Compound, System, Functional, Result
gaseous Ir(acac)3, name: tris(acetylacetonato)iridium, ωB97M-V//ωB97X-D3(BJ), "Ir(5d) character of the hole left by vertical ionisation 66 %; O(2p) character of the hole left by vertical ionisation 21 %; C(2p) character of the hole left by vertical ionisation 10 %; r_rms (ionized orbital, vertical ionization) 1.7 Å"
gaseous Ir(C2H4)2, name: bis(ethylene)iridium, ωB97M-V//ωB97X-D3(BJ), "Ir(5d) character of the hole left by vertical ionisation 63 %; Ir(6s) character of the hole left by vertical ionisation 28 %; C(2p) character of the hole left by vertical ionisation 9 %; r_rms (ionized orbital, vertical ionization) 1.4 Å"